Simulation summary

Calculations on CoZrAs [#216] with DFT (PBE) yield a theoretical Eg of 1.22 eV.
With PBE+D3(BJ), we obtain for VBiS4 [#187] a theoretical Eg of 0.00 eV.